1. glassy Al2O3, reaction Al-O + CH3OH → Al-OCH3 + H-O of one molecule with one Al-O bond, for a single typical 1.81 Å bond, target Al 4-fold coordinated by O, leaving O 4-fold by Al at 105°, 106° and 109° to the bond: r2SCAN on r2SCAN+rVV10 geometries (remark: the same calculation in r2SCAN+rVV10 missed its lab check on reaction energies; a learned potential made the glass; other bonds change too; the search is unsure in glasses with a metal; includes a lasting rearrangement of the glass) reaction energy (from the free gas and the empty glass, negative if favourable) 4.68 eV